Calculated properties

Ti2NiB2 [Cmmm] was studied in SevenNet-0 (machine-learned potential), where its volume equals 10.6 Å³/atom.